DFT results

MACE-MPA-0 (machine-learned potential) gives Cd6Se5Te in R3 (+1% uniaxial strain along [0001]) a strain energy of 0.512 meV per atom and a σ (uniaxial, tension positive) of 0.528 GPa.